Simulation summary

Task: estimate the r²SCAN result for Ti3Mo (Fm-3m).
Answer: maximum magnetic moment on an individual atom 1.08 μB, magnetization 0.47 T and modulus of the electron spin polarization P(EF) 18 %